AgAu5Zn6 in Immm by r²SCAN -> Bader volume averaged over Ag sites 17.0 Å³, Bader volume averaged over Au sites 20.2 Å³, Bader volume averaged over Zn sites 11.6 Å³